* tetragonal Fe₆IrPtAl₈ (I4/mmm, No. 139): PBEsol theoretical E_g 0.00 eV